First-principles data

Compound	Symmetry	Case	Method	Hole effective mass m_h* harmonically averaged over directions [mₑ]
ordered Ga0.5Al0.5P	R3m, rhombohedral	+2.4% shear strain between [0001] and [1-100]	GLLB-SC	0.335